Calculated properties

PBE predicts that tin in Pm$\bar{3}$m, cubic has a density of states within about 0.4 eV of the Fermi level of 0.578 states/eV per atom and a highest zone-centre vibration of the computed cell of 109.5 cm⁻¹.
PBE gives HfO2 in Pbca (+2.4% biaxial strain in the (001) plane) a longest distance from Hf to its first shell of neighbours of 2.267 Å and a strain normal to the (001) plane of -1.576 %.
LDA predicts that ordered Ba$_{0.5}$Ca$_{0.5}$TaO$_3$ in P4/mmm, tetragonal (at 10 gigapascals) has a calculated band gap of 0.00 eV.
SevenNet-l3i5 (machine-learned potential) gives Zr$_2$N$_2$O in I4/mmm, tetragonal a formation energy of -2.06 eV per atom.